{"formula": "Si3N4", "case": "Si knock-on, β-Si3N4 structure, bonded to 4 N, 182-atom cell at 0 K, kicked about 3° off the line of one of its bonds, towards that neighbour, 3° from pointing at a bonded neighbour, 90° from the c axis, on a line that passes 0.1 Å from the N atom 1.7 Å ahead, one trajectory after a recoil of 22.6 eV", "xc": "PBEsol on r2SCAN geometries", "remark": "not checked against measurements", "stored energy of the relaxed damage [eV]": 8.85}